Si(100)-(2×1), with one NH2 and one H on each dimer, and every NH2 on the same side of the row, reaction NH2* + aniline → NHPh* + NH3 (surface group's replacement), 1.18 nm² cell by RPBE//r2SCAN+rVV10 (remark: not checked against measurements) => activation barrier (from the adsorbed state) 1.59 eV, transition-state energy (relative to the separated reactants) 1.70 eV, reverse barrier (from the adsorbed products) 1.23 eV, overall barrier (largest rise from any state to a later one, desorption included) 1.70 eV
a-SiO2 with an OH site density of 4.1 sites/nm², reaction OH* + Hthd → thd* + H2O (Hthd = 2,2,6,6-tetramethyl-3,5-heptanedione (enol)), slab cell with a surface area of 1.45 nm² by rev-vdW-DF2//r2SCAN+rVV10 (remark: r2SCAN+rVV10 missed its lab check on barriers; one patch of a glass that a learned potential made; the slab has a lower form) => activation barrier (from the adsorbed state) 1.21 eV, transition-state energy (relative to the separated reactants) 0.06 eV